## bixbyite scandium(III) oxide, N dopant on an O site, C1 geometry, q = +2
HSE06 at r2SCAN's lattice results
N–O bond length at the defect: 1.362 angstrom

## hexagonal lanthanum(III) oxide, defect pair of a N dopant on an O site and a Hf dopant on a La site, q = +3, 4-coordinate O site, point group C1
HSE06 at r2SCAN's lattice results
N–O bond length at the defect: 1.354 angstrom

## ferroelectric orthorhombic hafnium dioxide, N dopant on an O site, q = +1, 3-coordinate O site, point group C1
DFT-r2SCAN results
N–O bond length at the defect: 1.552 angstrom
total spin magnetic moment: 0 μB

## monoclinic zirconium oxide in P21/c, #14, N dopant on an O site, q = +2, 3-coordinate O site, point group C1
RPBE at r2SCAN's lattice results
N–O bond length at the defect: 1.392 angstrom